First-principles data

With r2SCAN molecular dynamics, we obtain for the recoil ejection of MgF from the surface of initially bare MgO(100), then modified (O replaced by 2 F: 2.8 per nm²) (kick along the outward normal to the group MgF as a whole with ligands that it shared with its neighbours, which has 3 Mg-F and 1 F-Mg bonds to the surface and whose Mg is outermost, 1.41 nm² cell at 0 K, one trajectory after a recoil of 15.66 eV) a strongest force attracting the MgF species back towards the surface of 4.26 eV/Å, a height gain of the MgF at peak restoring force of 1.40 Å, a MgF desorption angle, measured from the normal as it comes clear of 29 deg, a parallel kinetic energy E∥ of MgF on clearing the surface of 0.45 eV, a ro-vibrational KE of MgF upon detachment from the surface of 2.49 eV and an instantaneous kinetic energy of the substrate atoms as the MgF breaks clear of 1.37 eV.